Computed values

monoclinic Ni₅Si₂ (C2/c) by GGA-PBEsol (remark: doubtful: it relaxed to a cell whose proportions differ from the given one's by over 8%) → θD from elastic constants 405.5 K